transition-state theory on HSE06-D3(BJ)//r2SCAN+rVV10 gives the etch step (*N)2(*NH)SiF + HF(g) + H2O(g) → (*N)(*NH)SiF2 + *NH + H2O(g) (HF breaking the Si-N back bond (to *N), with H2O as the proton's relay) on β-phase Si3N4 (0001) surface functionalized with fluorine at 6.0 atoms/nm² and NH at 6.0 groups/nm² (1.50 nm² surface cell) (remark: r2SCAN+rVV10 missed its lab check on barriers) a log10(k/s⁻¹) for barrier crossing from the adsorbed state at 25 °C of -11.7, a log10(k/s⁻¹) for barrier crossing from the adsorbed state at 250 °C of -2.3 and a log10(k/s⁻¹) for barrier crossing from the adsorbed state at 600 °C of 2.6. r2SCAN on HSE06 geometries gives the (V_O–Sc_Hf) defect complex in monoclinic hafnium(IV) oxide (charge +2, spin 1/2, on the O site with 3 Hf at a mean 2.08 Å, about C1 symmetry, nucleus: Hf with 7 O at 2.04 to 2.31 Å, 2.31 Å from the atom with the most spin) (remark: the isotropic part lacks core polarization) a ¹⁷⁷Hf Fermi contact hyperfine interaction of -15.0 MHz and an axial part (A∥ − A_iso)/2 of the ¹⁷⁷Hf hyperfine tensor of -0.48 MHz. RPBE on r2SCAN geometries gives Mn_i diffusion in wolfram (space group #223) (remark: not checked against measurements; activation energies built on it missed their lab check) a migration barrier in all three dimensions of 0.86 eV. rev-vdW-DF2 predicts that the elementary step Ni(CH2CHCH2)(CH2CHCH)* + * → Ni(CH2CHCH2)* + CH2CHCH* on Al-terminated Ni2Al3(10-11) (remark: the saddle has no imaginary mode on a rigid slab; the barrier may be far too high, as the path may not begin at the reactant's lowest pose) has a Ni-C bond length in the transition state (breaking bond) of 2.67 Å, a q_ads(TS), net Bader charge of -3.17 e and a ZPE correction to the forward barrier of -0.01 eV.